Crystal	System	Method	Remark	Result
wurtzite AlN with Dy on 4.17% of the cation sites	stress-free, one quasi-random Al46Dy2N48 cell, lowest unconstrained path found for polarization reversal in 48 formula units	DFT-LDA	not checked against measurements	switching barrier 85.7 meV per formula unit
gas-phase dissociation Sn(OtBu)2⁻ → Sn(OtBu)⁻ + OtBu	-	ωB97M-V//ωB97X-D3(BJ)	not checked against measurements	dissociation energy at 0 K 3.38 eV
CoSi-on-CoSi(100) thermal ALD (Co/Si-terminated starting surface, Co<sub>2</sub>(CO)<sub>8</sub> pulse, then SiH<sub>4</sub> pulse, then H<sub>2</sub> pulse)	doses: 10 Pa for 2 s then 100 Pa for 10 s then 100 Pa for 10 s, with 5 s purges	a mean-field microkinetic model on optB88-vdW//rev-vdW-DF2 (worse than guessing on published processes)	this model missed its lab check; growth from the precursor alone may be false; the model has no sink for the precursor's carbon, so any that stays limits growth; self-limited growth, off the film's composition, with solid SiO2 favoured	net Co growth per cycle (100 °C) 2.9 atoms/nm²; net Si growth per cycle (100 °C) 5.2 atoms/nm²
reaction TaCp(CO)4* → Ta(CO)4* + (Cp)* on Si-terminated TaSi2(10-12)	-	RPBE//rev-vdW-DF2	the surface itself rearranges; DFT didn't follow the whole path; the reactant is unbound in this method, so this means little	activation barrier from the adsorbed reactant 0.99 eV
the reaction Zr(N(CH3)2)3* → Zr(N(CH3)2)2* + N(CH3)2* on Si-terminated ZrSi2(021) (axes c < a < b)	-	harmonic transition-state theory on optB88-vdW//rev-vdW-DF2	the same calculation in rev-vdW-DF2 missed its lab check on barriers	log10 of the forward rate constant in s⁻¹ (200 °C) 10.5; log10 of the forward rate constant in s⁻¹ (300 °C) 10.9; log10 of the forward rate constant in s⁻¹ (400 °C) 11.1; log10 of the backward rate constant in s⁻¹ (300 °C, per site at unit coverages) 4.8
bare ruthenium(0001)	reaction Mo(NtBu)2(NMe2)2 → Mo(NtBu)(NMe2)2* + NtBu* (Mo(NtBu)2(NMe2)2 = bis(tert-butylimido)bis(dimethylamido)molybdenum), in-plane cell area 1.57 nm²	rev-vdW-DF2//r²SCAN+rVV10	not checked against measurements; other bonds change too	reaction energy (from the separated reactants to the adsorbed products) -4.68 eV
InP (indium phosphide)	O at an interstitial site, neutral, defect concentration 1 × 10²⁰ cm⁻³	r²SCAN + T-matrix and Boltzmann transport	this method missed its lab check; rough, as an atom is too loosely held to be harmonic	reduction of the lattice thermal conductivity at 300 K 61 %; added thermal resistivity at 300 K 24 m K/kW
OH/4H-SiC(0001) (one adsorbate on each top Si) after OH → F substitution at 12.2 nm⁻²	0.98 nm² slab cell	HSE06//r²SCAN+rVV10	a rebuilt layer, which a real surface needn't reach; on the hexagonally stacked one of this polytype's two terraces; r2SCAN+rVV10 missed its lab check on level shifts; the starting surface has a lower form	highest occupied level of the slab's upper half (relative to vacuum) -9.31 eV; lowest unoccupied level of the slab's upper half (relative to vacuum) -5.89 eV
a-Ga-Zn-O (cation ratio Ga:Zn = 5:1)	O atom (bonded to 2 Ga and 1 Zn; 2.88 Å from the defect) at an O vacancy holding one H (charge +1; as H on metal; the missing O was bonded to 3 Ga; nearest metals Ga at 2.0 Å, Ga at 2.4 Å, Ga at 2.5 Å, Ga at 3.1 Å and Zn at 3.5 Å)	LAK on r²SCAN geometries	such values missed their lab check; a learned potential made the glass	quadrupole coupling C_Q of ¹⁷O 4.82 MHz
Mg_Al–O_N complex at the 180° domain wall lying in the (10-10) plane of wurtzite AlN	IDB* zigzag inversion boundary, net charge 0 on the defect, crystal coordinates (0.333, 0.667, 0) and (-0.333, 0.333, 0) in the non-polar parent cell, defect density on the wall 1 per 93 Å², wall moving as a whole flat front	PBEsol on r²SCAN+rVV10 geometries	not checked against measurements	highest overall climb for the wall to pass the defect (easier direction) 3.071 eV; highest overall climb for the wall to pass the defect (harder direction) 3.098 eV; barrier for the same area of wall without the defect 2.868 eV
non-crystalline HfO<sub>2</sub> with 6.7 surface OH groups per square nanometer	reaction O-[C4H12NSi]* + Hf(OtBu)4 → O-Hf(OtBu)3* + [C4H12NSi]OtBu (Hf(OtBu)4 = tetrakis(tert-butoxo)hafnium) at a full inhibitor layer of bis(dimethylamino)dimethylsilane (bound by SiMe2(NMe2)2 + H* → SiC4H12N* + C2H7N; 1.7 per nm²), in-plane cell area 1.19 nm²	r²SCAN+rVV10	not checked against measurements; one patch of a glass that a learned potential made	reaction energy (from the separated reactants to the adsorbed products) -0.19 eV
Gd-doped monoclinic HfO<sub>2</sub> (P21/c) with Gd on 6.25% of cation sites and charge-compensating vacancies on 1.56% of O sites	in-plane cell vectors of the polar phase's (111) plane scaled by -2% biaxial strain, own orientation of lowest energy, one special quasi-random Hf<sub>30</sub>Gd<sub>2</sub>O<sub>63</sub> cell	r²SCAN	not checked against measurements; the monoclinic phase is strongly distorted	mean static permittivity (at fixed strain) 21.6; static permittivity normal to the film (at fixed strain, with its long axis at about 55° to the film's normal, its twofold axis at about 55° to the film's normal and the normal within its acute angle) 22.1; mean optical permittivity 4.52; lowest principal static permittivity (at fixed strain) 16.6; middle principal static permittivity (at fixed strain) 21.0; highest principal static permittivity (at fixed strain) 27.3